Simulation summary

1. MoTaO4 (P2/m, no. 10): r2SCAN+D3(BJ) volume per atom 12.9 Å³/atom